Calculated properties

4H-silicon carbide, Al_Si–Al_Si complex, 4H polytype, charge 0, spin 1, on the quasi-cubic site of Si and the quasi-cubic site of Si, about Cs symmetry, nucleus: Si with 4 C at 1.83 to 1.90 Å, 1.83 Å from the atom with the most spin; HSE06 (remark: the ground state is unsure; probably depends on the cell's size); atomic spin population (Voronoi partitioning): 0.000 electrons; PAW-sphere s spin population of the atom: -0.003 electrons; p-orbital spin population in the atom's PAW sphere: -0.007 electrons; N_d↑ − N_d↓ in the atom's PAW sphere: 0.010 electrons
monoclinic zirconia, Ir_Zr, net spin 1 μB at charge -2 and 0 μB at charge -3; r²SCAN (remark: one charge is never the lowest (negative U); such energies were too low in their lab check); photon energy of vertical emission on electron capture at charge -2, if radiative: 0.28 eV; vertical optical ionization energy, electron to the conduction band, initial charge state -3: 1.80 eV
hydroxylated m-HfO2(001) (7.6 μ-OH per nm²), band of the bend of OH bonded to two Hf and Mo (the lower in wavenumber of 2 such; one mode per cell) at the reacting site before the step O-H* + O-MoO2Cl* → (O)2MoO2* + HCl (earlier: MoO2Cl2 binds at O-H and loses Cl as HCl), 1.1 nm² cell; rev-vdW-DF2 (remark: not checked against measurements; less sure, as it couples to atoms that were held); integrated IR absorption intensity per cell, polarised along the surface normal: 12 km/mol
ceria (CeO2) (space group Fm-3m), Au on Ce's site; r²SCAN; QTAIM charge of the Au atom with the defect in the +1 charge state: 1.66 e; QTAIM charge of the Au atom with the defect in the -1 charge state: 1.19 e; QTAIM charge of the Au atom with the defect in the -2 charge state: 1.08 e; QTAIM charge of the Au atom with the defect in the -3 charge state: 0.68 e
gaseous CoS, name: cobalt monosulfide; binary-encounter-Bethe (BEB) theory on Hartree-Fock orbitals with an ωB97M-V threshold (remark: not checked against measurements); peak value of the total electron ionisation cross-section Q_ion: 7.72 Å²
Pt on Zr's site in amorphous Zr41Si11N48, mean over sites; PBEsol on r2SCAN geometries (remark: not checked against measurements; a learned potential made the glass; some hops don't start from their lowest state; sites were chosen for an easy hop of the host's atom); migration barrier into a neighboring Zr vacancy: 0.70 eV
hydroxylated (0001) slab of hexagonal La2O3 (OH coverage: 10.0 nm⁻²), C atom (in C2H3O2; bonded to 3 H and C) of the adsorbed product of the step OH* + AcOH → OAc* + H2O, coverage 0.83 per nm²; HSE06 ΔSCF on r2SCAN+rVV10 geometries (remark: not checked against measurements; one of several forms of this termination; the surface is metastable, as it has a lower form; the product may have lower forms; a little less sure, as it converged slowly); C 1s binding energy shift relative to C bonded to 3 H and C in gas-phase AcOH: -1.77 eV
Ta (space group Im-3m), randomly placed Ag atoms on Ta sites, 6.0 per 100 lattice sites; GGA-PBEsol; smallest nearest-neighbour separation between silver atoms: 2.80 Å; shortest Ag–Ta distance: 2.82 Å; smallest nearest-neighbour separation between tantalum atoms: 2.72 Å
hydrogen-passivated silicon (111) surface, reaction GeH3SiH3(g) + H* → GeH3* + SiH4(g) (exchange with a surface group; the molecule's Ge atom gives one of its own H atoms to the leaving group, and takes the surface's) at a surface Si atom, 1.15 nm² cell; r2SCAN+rVV10 (remark: its k-points omit Γ, so the gap may be too wide); E_HOMO − E_vac of the slab before the reaction step: -5.00 eV; lowest unoccupied orbital energy of the unreacted slab on the vacuum scale: -3.74 eV; vacuum-aligned highest occupied eigenvalue of the slab in the final state without any gas-phase product: -5.01 eV; E_LUMO of the reacted slab vs. vacuum (any gas-phase product removed): -3.75 eV
wurtzite-structure ZnO with 4.17% cation-site occupancy by germanium and 4.17% charge-compensating metal-site vacancies, stress-free, one quasi-random Zn44Ge2O48 cell, uniform polarization reversal through the layered hexagonal structure; r2SCAN+rVV10; cell volume per cation at the saddle point: 22.29 Å3; transition-state c/a ratio: 1.302; calculated band-gap energy (at the transition state): 1.25 eV
rutile germanium dioxide, Fe_Ge, net spin 2 μB at charge 0 and 3 μB at charge -1, in a metastable form at charge -1; HSE06 + one-dimensional multiphonon theory (remark: a lower electronic state was found; depends on where the coupling is taken; such values missed their lab check badly, and real capture can be far faster); σ_n(T = 300 K) for direct multiphonon capture of an electron at a defect of charge 0: 1.8e-19 cm²; σ_n(T = 150 K) for direct multiphonon capture of an electron at a defect of charge 0: 1.9e-19 cm²; σ_n(T = 450 K) for direct multiphonon capture of an electron at a defect of charge 0: 2.2e-19 cm²; direct multiphonon rate coefficient for electron capture at T = 300 K into the defect with initial charge q = 0: 4e-12 cm³/s; activation energy of the electron capture cross-section near 300 K, charge state 0: 0.01 eV
AlI on Al-terminated Ni2Al3(10-11); optB88-vdW//rev-vdW-DF2 (remark: the same calculation in rev-vdW-DF2 missed its lab check); ΔE_ads (negative for stable adsorption): -2.31 eV; E_f [reference phases: Al(s), HI(g), H2(g)]: -1.99 eV
alpha-beryllium oxide, Pb_Be, with the pure elements as reservoirs; rev-vdW-DF2 with HSE06 band edges (remark: not converged with the cell's size; not checked against measurements); formation energy with the Fermi level at midgap: 10.23 eV; most stable charge state with the Fermi level at midgap: 0.00 e
ruthenium (Ru) (space group P63/mmc), N_i-O_i defect pair, 96-site supercell, 2.48 Å apart, sharing 2 host neighbours, N beside 6 Ru, O beside 4 Ru; PBEsol on rescaled r2SCAN geometries (remark: not checked against measurements); binding energy (positive for attraction): -0.166 eV
diamond (carbon), H_i–Be_C complex, charge 0, spin 1/2, about Cs symmetry; r2SCAN on HSE06 geometries (remark: probably depends on the cell's size); total net spin on beryllium atoms: 0.06 electrons; total net spin on carbon atoms: 0.92 electrons; total net spin on hydrogen atoms: 0.02 electrons
ordered Hf0.5Zr0.5O2 (space group Pc), N_i, net spin 0 μB at charge +5 and 1 μB at charge +4, in a metastable form at charge +5; DD-r2SCAN (remark: a lower electronic state was found; one charge is never the lowest (negative U); an unsure charge correction; a lower structure may be missing; such values missed their lab check); Franck–Condon relaxation energy in charge state +5 after a vertical transition from charge state +4: 1.58 eV; mean number of phonons emitted (Huang–Rhys factor) on relaxing in charge state +5 from the charge +4 geometry: 40; effective phonon energy at charge +5, +5/+4 configuration coordinate: 36 meV; Franck–Condon relaxation energy in charge state +4 after a vertical transition from charge state +5: 1.65 eV; mean number of phonons emitted (Huang–Rhys factor) on relaxing in charge state +4 from the charge +5 geometry: 40; effective phonon energy at charge +4, +5/+4 configuration coordinate: 37 meV